Computed values

[ωB97X-D3(BJ)] reactant adduct in the vapor-phase ligand-exchange step Nb(CH3)3Cl2 + AlH3 → NbH(CH3)2Cl2 + AlH2(CH3), singlet spin state: r(Nb–C) of the scissile bond = 2.14 Å, Mayer bond order of the Nb–C bond broken in the reaction = 1.16, r(Al–H) of the scissile bond = 1.66 Å, Mayer bond order of the Al–H bond broken in the reaction = 0.44, Nb-H bond distance (bond that forms during the reaction) = 1.87 Å, niobium-hydrogen bond order from Mayer analysis for the bond that the reaction forms = 0.49
[ωB97X-D3(BJ)] gaseous NbMe⁻, quartet, anion of: methylniobium (remark: a ground state's spin is unsure): Nb–C distance = 2.200 Å
[PBE0-D3(BJ)] gaseous NbPhF4: r(Nb-C) between the central atom and the ligand = 2.122 Å, d_min(Nb-F), central atom to ligand = 1.843 Å, d_max(Nb-F), center to ligand = 1.870 Å, partial charge on the central Nb from IAO population analysis = 2.02 e, Bader charge of the central Nb atom = 2.88 e
[ωB97X-D3(BJ)] gas-phase ligand-exchange reaction Nb(CH3)3Cl2 + SiH2Cl2 → Nb(CH3)2Cl3 + SiH2ClCH3: internuclear separation of the reacting Nb–C bond in the first reactant = 2.13 Å, Mayer bond order of the reacting Nb-C bond in the first reactant = 1.13, Hirshfeld atomic charge on niobium in reactant 1 = 0.79 e, length of the silicon–chlorine bond that reacts in the second reactant = 2.04 Å, Mayer bond order of the reacting Si-Cl bond in the second reactant = 1.18, charge on the silicon centre in the second reactant by Hirshfeld partitioning = 0.35 e
[ωB97X-D3(BJ)] gas-phase ligand-exchange reaction Nb(CH3)3Cl2 + AlH3 → NbH(CH3)2Cl2 + AlH2(CH3): internuclear separation of the reacting Nb–C bond in the first reactant = 2.13 Å, Mayer bond order of the reacting Nb-C bond in the first reactant = 1.13, Hirshfeld atomic charge on niobium in reactant 1 = 0.79 e, length of the aluminum–hydrogen bond that reacts in the second reactant = 1.59 Å, Mayer bond order of the reacting Al-H bond in the second reactant = 0.95, charge on the aluminum centre in the second reactant by Hirshfeld partitioning = 0.49 e
[PBE0-D3(BJ)] gaseous NbMeF4: r(Nb-C) between the central atom and the ligand = 2.125 Å, d_min(Nb-F), central atom to ligand = 1.839 Å, d_max(Nb-F), center to ligand = 1.869 Å, partial charge on the central Nb from IAO population analysis = 2.04 e, Bader charge of the central Nb atom = 2.88 e